DFT results

gaseous AsH2(OiPr), name: isopropoxyarsine; r2SCAN-D4//ωB97X-D3(BJ) (remark: not checked against measurements; the ion is at best metastable); ionization energy (adiabatic) 8.68 eV; electron affinity E(optimized neutral) − E(optimized anion) -0.10 eV; vertical photodetachment energy of the anion 1.09 eV